DFT results

Formula, Space group, Functional, Result, experiment
CdSe, Fm-3m, rev-vdW-DF2, density 6.854 g/cm³; mean distance to the nearest neighbour 2.851 Å; lattice constant a 5.703 Å; mean distance from the Cd site to its 3 nearest neighbours 2.851 Å, CdSe (P63mc): density 5760 kg/m³
GaSiGe2, P-1, LDA, density 5.904 g/cm³; mean distance to the nearest neighbour 2.523 Å, -
OsPbPAs, P3m1, GGA-PBEsol, density 8.859 g/cm³; mean distance to the nearest neighbour 2.419 Å; lattice constant a 3.660 Å; lattice constant c 8.132 Å; mean distance from the Os site to its 4 nearest neighbours 2.255 Å, -
Al2NCl, Pmn21, rev-vdW-DF2, density 2.533 g/cm³; mean distance to the nearest neighbour 2.099 Å; lattice constant a 2.960 Å; lattice constant b 10.20 Å; lattice constant c 4.489 Å; mean distance from the Al site to its first shell of neighbours 2.175 Å, -
corundum-type In2O3, -, GGA-PBE, density 6.960 g/cm³; mean distance to the nearest neighbour 2.156 Å; lattice constant a 5.577 Å; lattice constant c 14.75 Å; shortest distance from In to another atom 2.156 Å, "density 7.31 g/cm³ (corundum type, calculated from cell), a = 5.478, c = 14.51 Å (rhombohedral)"
TiGe, R-3m, rev-vdW-DF2, density 5.367 g/cm³; mean distance to the nearest neighbour 2.596 Å; lattice constant a 3.003 Å; lattice constant c 28.64 Å; mean distance from the Ti site to its first shell of neighbours 2.596 Å, "TiGe (orthorhombic, Pmm2): density 5.86 g/cm³"
CrZnF6, R-3, GGA-PBEsol, density 4.000 g/cm³; mean distance to the nearest neighbour 1.854 Å; lattice constant a 4.994 Å; lattice constant c 13.34 Å; mean distance from the Cr site to its 6 nearest neighbours 1.831 Å, -
TaW3O8, P2/m, GGA-PBE, density 10.42 g/cm³; mean distance to the nearest neighbour 1.995 Å; lattice constant a 5.000 Å; lattice constant b 2.744 Å; lattice constant c 9.996 Å; β of the conventional cell 90.08 °, -